Computed values

MS-B86bl predicts that SrCaPb2TeS3 in Pm has a theoretical band gap of 1.85 eV.

DFT-LDA predicts that CuCd2 in Fm-3m, no. 225 has a theoretical band gap of 0.00 eV.